Ti3TaC2As2 (P3m1, trigonal) by DFT (r2SCAN) -> D(E_F) with spin-orbit interaction 0.48 per eV per atom